HfSi2 (Cmcm), C49 structure, axes c < a < b, in shear on (010) along [001], other stresses relaxed by DFT-r2SCAN => strain energy at 1.4% shear strain 1.1 meV per atom, strain energy at 3.5% shear strain 7.0 meV per atom, strain energy at 7% shear strain 27.8 meV per atom, strain energy at 10.5% shear strain 61.8 meV per atom, strain energy at 14% shear strain 107.2 meV per atom, strain energy at 17.5% shear strain 159.8 meV per atom
CdTe (F-43m), fully relaxed (001)[110] shear deformation by DFT-r2SCAN => strain energy at 36.8% shear strain 245.6 meV per atom, strain energy at 38.5% shear strain 256.4 meV per atom
CuAl2 (I4/mcm), C16 crystal, stretched in the [110] direction, cell otherwise free to relax by DFT-r2SCAN (remark: past the first instability in r2SCAN) => deformation energy ΔE at 5% strain in tension 16.2 meV per atom, deformation energy ΔE at 7.5% strain in tension 33.4 meV per atom, deformation energy ΔE at 10% strain in tension 56.5 meV per atom, deformation energy ΔE at 12.5% strain in tension 84.2 meV per atom
Mo (Im-3m), ordered Bi-for-Mo substitution (1 per 16 Mo sites), charge-neutral Mo15Bi cell with Pm-3m symmetry, uniaxial tensile loading along [100], all other stress components relaxed to zero by DFT-r2SCAN => deformation energy ΔE at 13.5% strain in tension 188.8 meV per atom, deformation energy ΔE at 15% strain in tension 219.4 meV per atom, deformation energy ΔE at 17.5% strain in tension 267.8 meV per atom
AuSn (P63/mmc), NiAs structure, under uniaxial tensile stress along [0001] by DFT-r2SCAN => deformation energy ΔE at 1% strain in tension 0.7 meV per atom, deformation energy ΔE at 2.5% strain in tension 4.4 meV per atom, deformation energy ΔE at 5% strain in tension 15.2 meV per atom, deformation energy ΔE at 6.2% strain in tension 21.9 meV per atom, deformation energy ΔE at 6.6% strain in tension 24.1 meV per atom, deformation energy ΔE at 7.5% strain in tension 28.7 meV per atom
RhAl (Pm-3m), stretched along [110], otherwise unconstrained by DFT-r2SCAN => deformation energy ΔE at 1% strain in tension 1.3 meV per atom, deformation energy ΔE at 2.5% strain in tension 7.6 meV per atom, deformation energy ΔE at 5% strain in tension 28.9 meV per atom, deformation energy ΔE at 7.5% strain in tension 61.8 meV per atom
AlN (P63mc), ordered B-for-Al substitution (1 per 8 Al sites), wurtzite, charge-neutral Al7BN8 supercell, space group P3m1, uniaxial tension along [0001], other stress components relaxed by DFT-r2SCAN (remark: the structure may change to another form before the highest stress) => deformation energy ΔE at 14.4% strain in tension 161.1 meV per atom, deformation energy ΔE at 14.7% strain in tension 166.5 meV per atom, deformation energy ΔE at 15.3% strain in tension 177.3 meV per atom, deformation energy ΔE at 16.6% strain in tension 200.4 meV per atom, deformation energy ΔE at 17.8% strain in tension 224.5 meV per atom, deformation energy ΔE at 18.4% strain in tension 237.0 meV per atom
Si (P63/mmc), hexagonal-diamond structure, in tension along [10-10], other stresses relaxed by DFT-r2SCAN => deformation energy ΔE at 1% strain in tension 1.1 meV per atom, deformation energy ΔE at 2.5% strain in tension 7.0 meV per atom, deformation energy ΔE at 5% strain in tension 27.4 meV per atom, deformation energy ΔE at 7.5% strain in tension 59.8 meV per atom, deformation energy ΔE at 10% strain in tension 102.8 meV per atom, deformation energy ΔE at 12.5% strain in tension 154.1 meV per atom
ZrN (Fm-3m), in uniaxial strain normal to (111), lateral lattice held by DFT-r2SCAN (remark: past the first instability in r2SCAN) => deformation energy ΔE at 36% strain in tension 1378.2 meV per atom, deformation energy ΔE at 39% strain in tension 1565.4 meV per atom, deformation energy ΔE at 42% strain in tension 1757.2 meV per atom, deformation energy ΔE at 45% strain in tension 1951.7 meV per atom, deformation energy ΔE at 48% strain in tension 2146.6 meV per atom, deformation energy ΔE at 51% strain in tension 2339.5 meV per atom
Ag (Fm-3m), in tension along [111], other stresses relaxed by DFT-r2SCAN (remark: past the first instability in r2SCAN) => deformation energy ΔE at 10% strain in tension 53.0 meV per atom, deformation energy ΔE at 12.5% strain in tension 78.4 meV per atom, deformation energy ΔE at 15% strain in tension 106.4 meV per atom, deformation energy ΔE at 17.5% strain in tension 136.3 meV per atom, deformation energy ΔE at 20% strain in tension 167.2 meV per atom, deformation energy ΔE at 21.3% strain in tension 183.6 meV per atom
WC (P-6m2), WC structure, under uniaxial tensile stress along [10-11] by DFT-r2SCAN => deformation energy ΔE at 13.8% strain in tension 285.2 meV per atom, deformation energy ΔE at 15% strain in tension 320.9 meV per atom
Rh2Si (Pnma), Co2Si-type, b < a < c, (010)[001] shear, all other stress components relaxed by DFT-r2SCAN => strain energy at 1.4% shear strain 0.8 meV per atom, strain energy at 3.5% shear strain 4.8 meV per atom, strain energy at 7% shear strain 18.8 meV per atom, strain energy at 10.5% shear strain 40.5 meV per atom, strain energy at 12.2% shear strain 53.5 meV per atom, strain energy at 14% shear strain 67.2 meV per atom
MgF2 (P42/mnm), rutile type, shear system (110)[001], other stress components held at zero by DFT-r2SCAN => strain energy at 21% shear strain 82.0 meV per atom, strain energy at 24.5% shear strain 108.3 meV per atom, strain energy at 28% shear strain 134.9 meV per atom
W (Pm-3n), A15 crystal, stretched in the [110] direction, cell otherwise free to relax by DFT-r2SCAN => deformation energy ΔE at 15% strain in tension 276.5 meV per atom
NbC (Fm-3m), stretched along [111], otherwise unconstrained by DFT-r2SCAN (remark: past the first instability in r2SCAN) => deformation energy ΔE at 12.5% strain in tension 225.1 meV per atom, deformation energy ΔE at 15% strain in tension 315.4 meV per atom, deformation energy ΔE at 17.5% strain in tension 417.0 meV per atom, deformation energy ΔE at 20% strain in tension 527.7 meV per atom, deformation energy ΔE at 22.5% strain in tension 645.1 meV per atom, deformation energy ΔE at 25% strain in tension 767.0 meV per atom
HfC (Fm-3m), in tension along [111], other stresses relaxed by DFT-r2SCAN => deformation energy ΔE at 1% strain in tension 1.7 meV per atom, deformation energy ΔE at 2.5% strain in tension 10.9 meV per atom, deformation energy ΔE at 5% strain in tension 43.3 meV per atom, deformation energy ΔE at 7.5% strain in tension 96.0 meV per atom, deformation energy ΔE at 10% strain in tension 167.8 meV per atom, deformation energy ΔE at 12.5% strain in tension 257.0 meV per atom